{"compound": "amorphous InGaZnO4 quenched at 270 K/ps", "system": "In atom (bonded to 5 O; 3.31 Å from the defect) at an O vacancy (charge +2; the missing O was bonded to 1 In, 1 Ga and 1 Zn; nearest metals Zn at 2.0 Å, In at 2.3 Å, Ga at 2.5 Å, Zn at 3.1 Å and In at 3.3 Å)", "method": "HSE06 on r²SCAN geometries", "remark": "such values missed their lab check, which had only other elements; a learned potential made the glass; the sign means little, as η is near 1", "indium-115 quadrupolar coupling C_Q [MHz]": -162}